Simulation summary

LaF3 surface with (0001) orientation, reaction La* + 3 F* → La vacancy + LaF3(g) at a top La atom (originally bonded to 9 F), 1.33 nm² supercell by r²SCAN+rVV10 (remark: not checked against measurements) => desorption energy of the etch product 6.30 eV
amorphous mixed oxide of indium, gallium and zinc in the atomic proportions 3:1:2, Zn atom (neighbours O at 2.02, 2.06, 2.09, 2.17 and 2.19 Å; H at 1.92 Å; nearest metal Ga at 2.84 Å; 1.92 Å from the defect) at interstitial H (charge 0; as H on metal; nearest metals Zn at 1.9 Å, In at 2.0 Å, Ga at 2.6 Å, In at 2.9 Å and Zn at 3.0 Å) by LAK on r²SCAN geometries (remark: a learned potential made the glass; the structure isn't a minimum in HSE06; the isotropic part lacks core polarization; this form is never the stable one in HSE06) => isotropic ⁶⁷Zn hyperfine coupling -32.6 MHz, principal ⁶⁷Zn hyperfine value (smallest in size) -21.4 MHz, principal ⁶⁷Zn hyperfine value (middle in size) -32.8 MHz, principal ⁶⁷Zn hyperfine value (largest in size) -43.6 MHz